Simulation summary

According to PBEsol on HSE06 geometries, substitutional zinc on the gallium site paired with substitutional lithium on the gallium site in hexagonal gallium nitride (charge -1, spin 1, about Cs symmetry, nucleus: Ga with 4 N at 1.90 to 1.95 Å, 1.95 Å from the atom with the most spin, mean of 2 alike) has a quadrupole coupling eQVzz/h of ⁶⁹Ga of 14.7 MHz and a net spin on the atom (in its Voronoi cell) of -0.001 electrons.

According to r2SCAN on HSE06 geometries, substitutional zinc on the gallium site paired with substitutional magnesium on the gallium site in monoclinic gallium oxide (charge 0, spin 1, on the Ga site with 4 O at a mean 1.84 Å and the Ga site with 6 O at a mean 2.00 Å, about C1 symmetry, nucleus: Ga with 4 O at 1.81 to 1.90 Å, 4.81 Å from the atom with the most spin) (remark: the ground state is unsure) has a quadrupole coupling eQVzz/h of ⁶⁹Ga of 26.4 MHz and a net spin on the atom (in its Voronoi cell) of -0.006 electrons.